DFT results

Formula  System  Functional  Remark  Quadrupole coupling C_Q of ²H [MHz]  Field-gradient asymmetry η
a-InGaZnO4 (low density, 4.75 g/cc)  H atom (of a hydroxyl; nearest O at 0.977 and 2.00 Å; its O has In at 2.24 Å (which has 6 O), In at 2.25 Å (6 O), In at 2.25 Å (5 O)) at interstitial H (charge +1; as a hydroxyl; nearest metals In at 2.8 Å, In at 2.8 Å, Ga at 2.8 Å, In at 2.9 Å and Ga at 2.9 Å)  LAK on r2SCAN geometries  such values missed their lab check, which had only other elements; a learned potential made the glass  0.260  0.03